compound & space group & case & functional & remark & result \\
\hline
the gas-phase protolysis Hf(CH3O)4 + N2H4 → Hf(NH2NH)(CH3O)3 + CH3OH & - & - & PBE0-D3(BJ)//ωB97X-D3(BJ) & the same calculation in ωB97M-V missed its lab check on transition metals' reaction enthalpies & ΔH_rxn at 298 K 41.4 kJ mol⁻¹ \\
aqueous-phase Ge–Si bond scission by HF + H3O⁺ in the SiGe model cluster GeH3-SiH3 & - & direct reaction with 1 M pre-associated etchant without forming an adduct, 3 extra explicit solvent waters & PBE0-D3(BJ)/SMD//B3LYP-D4 & this method missed its lab check; the change with temperature is unreliable; ωB97M-V's barriers for Ge and SiGe are far above those from measured etch rates & log10 of the reaction rate per bond in 1/s from the Eyring equation at 80 °C with the preassociated etchant complex at 1 M -16.0 \\
a-InGaO (In:Ga = 1:2) & - & O atom (bonded to 2 In and 2 Ga; 3.75 Å from the defect) at interstitial H (charge +1; as a hydroxyl; nearest metals Ga at 2.4 Å, Ga at 2.5 Å, In at 3.0 Å, Ga at 3.2 Å and Ga at 3.3 Å) & LAK on r2SCAN geometries & such values missed their lab check; a learned potential made the glass; includes a lasting rearrangement of the glass & C_Q(¹⁷O) -2.00 MHz \\
fluorinated α-Al2O3(0001) with 5.1 terminal and 5.1 bridging F per nm² & - & etch step *AlF2 + *O + HF(g) + H2O(g) → *AlF2-F + *O-H + H2O(g) (HF splitting its H-F bond over AlF2 and O, with H2O as the proton's relay), A_cell = 1.37 nm² & HSE06-D3(BJ)//r2SCAN+rVV10 & not checked against measurements; a barrierless path may exist; a better way to the gas may need less; a higher saddle may lie on the way; no saddle was found; other bonds change too; the product isn't quite the equation's & activation energy Ea referenced to the path's starting point 1.79 eV \\
a-GaZnO (Ga:Zn = 1:2) & - & Zn atom (bonded to 4 O; 2.42 Å from the defect) at interstitial H (charge +1; as a hydroxyl; nearest metals Ga at 2.4 Å, Zn at 2.4 Å, Zn at 2.5 Å, Zn at 2.9 Å and Zn at 3.0 Å) & LAK on r2SCAN geometries & such values missed their lab check; a learned potential made the glass; includes a lasting rearrangement of the glass & nuclear quadrupole coupling constant C_Q of ⁶⁷Zn -13.0 MHz \\
amorphous-phase InGaZnO4 & - & O atom (bonded to 2 Ga and 1 Zn; 3.25 Å from the defect) at an O vacancy with one H 2.2 Å away (charge -1; as H on metal; the missing O was bonded to 1 Ga and 2 Zn; the metals nearest to the vacant site are Zn at 1.6 Å, Ga at 1.7 Å, Zn at 1.7 Å, Zn at 2.7 Å and Zn at 3.3 Å) & r²SCAN & not checked against measurements; a learned potential made the glass; it may ionize in a larger cell; metals trap two of the electrons, and in HSE06 such forms are almost never as stable as charge +1; without the cell's charged background, about 0.2 eV higher per unit of positive charge; with the core hole its sign may differ & initial-state contribution to the O 1s binding energy shift from the average over O atoms in the defect-free film -0.34 eV; initial-state O 1s core-level binding energy shift relative to the same atom in the defect-free structure -0.37 eV \\
ordinary bond between two Ge atoms near the GeO2/Ge(001) boundary in model 2 & - & 0.0 Å into the Ge from interface 1, total charge 0, reaction: Ge-Ge + HF → Ge-F + H-Ge & RPBE & one path at one site in one model; may include a change elsewhere in the stack; the products have a lower arrangement; not checked against measurements & reverse activation energy 1.05 eV; reaction energy (negative = exothermic) 0.71 eV \\
alpha-GaN & - & calcium at the gallium position next to manganese at the gallium position, spin magnetic moments of 4 and 5 μB in charge states -1 and -2, respectively & HISS & the pair isn't bound at some charges; such values missed their lab check & E_rel (q = -1, from the q = -2 geometry) 0.76 eV; Huang–Rhys factor in charge state -1, starting from the geometry of charge state -2 13; effective phonon energy ħΩ in charge state -1, along the -1/-2 configuration coordinate 53 meV; E_rel (q = -2, from the q = -1 geometry) 0.85 eV; Huang–Rhys factor in charge state -2, starting from the geometry of charge state -1 16; effective phonon energy ħΩ in charge state -2, along the -1/-2 configuration coordinate 50 meV \\
tin-doped GaSb (F-43m) with a dopant concentration of 5.5×10²⁰ atoms/cm³ (3.12% of the antimony replaced) & - & non-SOC calculation, ordered array of charge-neutral dopants, undoped r2SCAN+rVV10 cell parameters & LAK on r2SCAN geometries & the same calculation in HSE06 missed its lab check & calculated change in Eg on adding as many holes to the undoped host in jellium -0.005 eV; upward shift of the absorption onset energy (pristine host, same hole density, uniform neutralising background) 0.466 eV; optical effective mass of the undoped host with the same number of holes in a jellium background 0.326 m₀; bare plasma frequency ωp of the pristine host at equal hole density in a uniform neutralising background 1.52 eV \\
aqueous cleavage of the Sn-O bond of Sn(OH)3-OZn(OH)(H2O)2 (a cluster model of an oxide of In, Ga, Zn or Sn, such as IGZO or ITO) by oxalic acid & - & extra explicit waters: 3, etchant: 1 M, path: new group binds to the metal first & r2SCAN-D4/SMD//B3LYP-D4 & this method missed its lab check; includes the metal's uptake of water; the metal may hold too few waters; forms with a further bridge, which can be much lower, were left out & ΔG of the reactant complex vs. separated reactants (25 °C) -138.3 kJ mol⁻¹; ΔG_TS1 relative to the sum of the isolated reactants (Sn–O bond making, T = 25 °C) -129.3 kJ mol⁻¹; free energy of intermediate 1 (bond not yet cleaved, new ligand other than water bound to the metal) at 25 °C with respect to the separated reactants -156.8 kJ mol⁻¹; Gibbs energy at 25 °C of the second transition state, where the tin–oxygen bond forms, referenced to infinitely separated reactants -133.9 kJ mol⁻¹; Gibbs energy of the 2nd intermediate with respect to the infinitely separated reactants at 25 °C (bond retained, new group other than water coordinated to the metal) -196.7 kJ mol⁻¹; Gibbs energy of the third transition state relative to the separated reactants (Sn-O forms, Sn-O breaks and H transfer, 25 °C) -118.6 kJ/mol \\
Si dangling bond with three N back-bonds and added NH2 near the Si3N4 interface on the polar faces of GaN & - & interface 2, GaN (000-1) (N face)/amorphous Si3N4, d = 5.1 Å into the Si3N4 & r²SCAN & one site in one model; the site was built around H, so may be tight; a lower structure may be missing; not checked against measurements & NH2 binding energy (positive = bound) vs. the free radical, charge state 0 before and after 4.23 eV; ΔEb (positive if bound) relative to a free NH2 radical for EF = E_VBM(GaN) 3.26 eV; binding energy (positive if bound) relative to a free NH2 radical, Fermi level at mid-gap of GaN 4.23 eV; binding energy (bound if positive) w.r.t. the free NH2 radical, n-type limit with EF at the CBM of GaN 4.23 eV \\
bixbyite (Ia-3) Y2O3 with a hydroxylated (111) face carrying bridging OH at an areal density of 3.1 nm⁻² & - & surface O atom (bonded to 3 Y, and to Mo of the adsorbate; 0.8 Å below the adsorbate-free surface's top heavy atom) beside reacted MoO2Cl2 (split into ClMoO2 (on O and Y) and Cl (on Y)), coverage = 0.52/nm2 & HSE06 ΔSCF on r2SCAN+rVV10 geometries & its lab check passed, but had no case like this; other products may be lower & BE(O 1s) relative to E_vac of the surface prior to adsorption (single-line experimental calibration) 534.10 eV; ΔEB(O 1s) relative to the substrate line 1.29 eV \\
Ga vacancy-H complex in the near-interface region of coherent Al0.25Ga0.75N on (0001) GaN & - & 4.2 Å into the Al0.25Ga0.75N from interface 1, the Ga face, (0001), of GaN against Al0.25Ga0.75N & HSE & one site in one model; the defect moves or rebonds away from this site; this method missed its lab check & one third of the trace of the 14N hyperfine tensor A, atom with the most spin, charge state +3 39.8 MHz \\
complex of hydrogen with silicon-site phosphorus close to where Si4O5N2 meets (001)-oriented Si & - & 7.7 Å deep in Si, measured from interface 1 & HSE & one site in one model; its depth differs with its charge; this method missed its lab check & +2/0 CTL with respect to the VBM of Si 0.25 eV \\
GaSb (F-43m) with S on 6.25% of the Sb sites (1.1×10²¹ cm⁻³) & - & periodic array of neutral dopants, at the undoped r2SCAN+rVV10 lattice, no spin-orbit coupling & LAK on r2SCAN geometries & the same calculation in HSE06 missed its lab check; the band is ill-defined at some k-points; the mass is rough, as the band is strongly mixed; the sampled k-points may miss some valleys & electron conductivity effective mass 0.238 m₀; bare plasma energy 2.52 eV \\
clean (111) surface of rhodium & - & gain peak (mostly the umbrella of CH3 bonded to C) in the infrared difference spectrum (after less before, reacting groups only, field normal to the surface, 20 cm-1 line width) of the step ZnEt2 → ZnEt* + Et*, 1.0 nm² per periodic cell & r2SCAN+rVV10 & not checked against measurements; the product may have lower forms & IR band strength gained per cell, quoted for a single line with the same peak height 3.2 km/mol \\
hydroxylated wurtzite ZnO(0001), with 5.6 bridging OH per nm² & - & ordered monolayer of the silanetriol C4H12O3Si (O-H* + R-Si(OH)3 → O-Si(OH)2R* + H2O, R = butyl), 3.7 molecules per nm², 2 per cell & BEEF-vdW on rev-vdW-DF2 geometries & not checked against measurements; the polar slab has an unscreened field; the silanes aren't cross-linked; protons moved, so the layer isn't quite the equation's product; includes a rearrangement of the surface & average reaction energy per adsorbate (uncoated surface and gas as reference, negative = favourable) -1.34 eV \\
amorphous 1:1:2 indium-gallium-zinc oxide & - & O atom (neighbours Ga at 1.86 Å (which has 4 O), Zn at 2.00 Å (4 O), Zn at 2.04 Å (5 O), Zn at 2.09 Å (5 O)), quenched sample no. 6, free of defects, convolved with a 1 eV broadening function, energies calibrated on the observed peak of ZnO & r2SCAN with a full core hole & not checked against measurements; a learned potential made the glass & O K-edge σ_abs at peak 1 of 2 1.06 Mb; O K-edge XAS peak cross-section (peak 2 of 2) 1.06 Mb \\
2H-WSe2 & - & nitrogen at the selenium position next to phosphorus at the selenium position, 2H polytype, experimental lattice parameters, 0 charge state, C1-symmetric & r²SCAN & - & mean separation of the defect's nitrogen atom from 3 neighbouring tungsten atoms 1.996 angstrom; mean separation of the defect's phosphorus atom from 3 neighbouring tungsten atoms 2.411 angstrom; total spin magnetic moment 0 Bohr magnetons \\
pristine AlN(10-10) & - & ordered monolayer of the sulfonic acid C6H6O3S (R-SO3H → RSO3* + H*, R = phenyl, H* on a surface anion), 4.32 molecules/nm², 2 per cell & optB88-vdW on rev-vdW-DF2 geometries & this kind of calculation missed its lab check; such changes were mostly too negative & Φ_coated − Φ_uncoated (step in E_vac at zero band bending) -1.44 eV \\
baddeleyite (ZrO2) & - & tellurium at the oxygen position, charge +1, spin 1/2, on the O site with 3 Zr at a mean 2.09 Å, about C1 symmetry, nucleus: Zr with 6 O at 2.04 to 2.31 Å and 1 Te at 2.71 Å, 2.71 Å from the atom with the most spin & PBEsol on HSE06 geometries & this charge is never the stable one; the isotropic part lacks core polarization & anisotropic component (A∥ − A_iso)/2 of the ⁹¹Zr hyperfine tensor -13.0 MHz \\
a bilayer of ZrSSe (S-Zr-Se from the bottom) on ZrS2 in AbC BaC stacking & - & sites lettered from the bottom, anions in capitals, strained to a common lattice & rev-vdW-DF2 & not checked against measurements & electrostatic potential of the top vacuum region relative to the bottom one -49.5 mV; interlayer shear mode frequency in the rigid-layer approximation 15.6 cm-1; interlayer breathing mode of rigid layers 37.7 cm-1 \\
beta-Ga2O3 & C2/m & indium at the gallium position next to silicon at the gallium position, charge +1, at a 6-fold site of Ga and a 4-fold site of Ga, C1 symmetry, local vibrational mode: the 4th highest of 4, mostly of atoms other than the defect's Si & r²SCAN & its lab check passed, but had no case like this; may lie within the host's longitudinal optical band & Δω_harm (²⁸Si→³⁰Si at defect Si) -1.7 cm-1 \\
CH3CHNH* → CH3CNH* + H* on Pt(111) & - & - & r2SCAN+rVV10//rev-vdW-DF2 & not checked against measurements & energy of reaction with all species adsorbed separately -0.46 eV \\
reaction NiCp(NO)* → Ni(cyclo[CCHCHCHCH])(NO)* + H* on Al/Ni-terminated NiAl(110) precovered with 22.4 Ni per nm² & - & slab cell with a surface area of 0.94 nm² & RPBE//rev-vdW-DF2 & the surface itself rearranges; the layer rearranges into a higher form than its reference, and a lower one may exist; an adsorbed state may be short-lived & Ea from the adsorbed reactant 0.69 eV \\
orthorhombic ZnMgO2 & Pmc2_1 & lithium at the magnesium position, chemically ordered alloy & DD-RSH-CAM & a further charge may be stable; this method missed its lab check & upper limit of the stable charge-state range 1 e; lowest value of q among the stable charge states -1 e \\
OsAl & Pm-3m & Pd migration by the vacancy mechanism, on Os's site, paired with a vacancy of Os & optB86b-vdW on r2SCAN geometries & not checked against measurements & impurity–vacancy binding energy (positive if attractive) 0.20 eV \\
lone Ti adatom at a square-microfaceted A step on Re(0001) & - & - & transition-state theory on r2SCAN+rVV10 & this method missed its lab check on barriers & single-path hop rate of a step-attached adatom along the step foot at 25 °C 1.7e+07 s⁻¹; single-path hop rate of a step-attached adatom along the step foot at 100 °C 2.2e+08 s⁻¹; single-path hop rate of a step-attached adatom along the step foot at 250 °C 3.9e+09 s⁻¹; single-path hop rate of a step-attached adatom along the step foot at 400 °C 1.9e+10 s⁻¹ \\
H-terminated Ge(111) (one H per surface Ge atom) & - & etch step (*Ge)GeHF2 + HF(g) → *GeH + GeHF3(g) (HF breaking the last Ge-Ge back bond), A_cell = 1.25 nm² & HSE06-D3(BJ)//r2SCAN+rVV10 & r2SCAN+rVV10 missed its lab check on barriers & activation energy Ea with respect to the adsorbed reactant state 2.01 eV; transition-state energy relative to the separated reactants 1.67 eV; reverse barrier from the adsorbed products 1.67 eV \\
amorphous 10:1:1 indium-gallium-zinc oxide & - & Zn atom (bonded to 4 O; 2.15 Å from the defect) at an O vacancy holding two H (charge 0; as two H on metals; the missing O was bonded to 2 Ga and 1 Zn; nearest metals Ga at 1.6 Å, Ga at 2.1 Å, Zn at 2.1 Å, Ga at 3.2 Å and In at 3.5 Å) & LAK on r2SCAN geometries & such values missed their lab check; a learned potential made the glass; includes a lasting rearrangement of the glass & nuclear quadrupole coupling constant C_Q of ⁶⁷Zn 23.7 MHz \\
Al-for-Si substitution in the near-interface region of SiO2 on polar-oriented 4H-SiC & - & interface 1 between SiO2 and the Si face, (0001), of 4H-SiC, site 0.6 Å into the 4H-SiC, bonded to 3 C and 1 O & HSE & one site in one model; shallow levels aren't counted & stable charge state at the VBM of 4H-SiC 0.00 e; defect charge state with the Fermi level at the conduction band edge of 4H-SiC -1 e \\
the reactant complex of the gas-phase abstraction Sb(N(CH3)2)3 + NH2 → Sb(CH3NCH2)(N(CH3)2)2 + NH3 & - & doublet & PBE0-D3(BJ)//ωB97X-D3(BJ) & not checked against measurements & enthalpy change from the free reactants at 298 K -74.5 kJ mol⁻¹ \\